Task: estimate the LAK ΔSCF on r2SCAN geometries result for an In atom (with a share of the trapped electrons; neighbours O at 2.12, 2.13, 2.15 and 2.16 Å; nearest metal In at 2.84 Å; 2.08 Å from the defect) at an O vacancy (charge 0; the missing O was bonded to 3 In; nearest metals In at 1.4 Å, In at 2.1 Å, In at 2.2 Å, Ga at 3.1 Å and Zn at 3.3 Å) in amorphous InGaZnO_x (In/Ga/Zn molar ratio 2/3/1) (remark: not checked against measurements; a learned potential made the glass).
Answer: indium 3d core-level binding energy minus its mean value in the film without defects -0.25 eV